Computed values

formula; space group; expt.; functional; formation energy [eV/atom]
Au2IrWSe6; P21/m, no. 11; -; r²SCAN+rVV10; -0.3
Ti2NbAl2; Pnma, no. 62; -; r2SCAN meta-GGA; -0.4
BaTeO2(SO4); P212121, no. 19; -; r2SCAN meta-GGA; -1.9
V3Sn; Pm-3n, no. 223; formation enthalpy -0.173 eV/atom (cubic, 298 K); r2SCAN meta-GGA; -0.1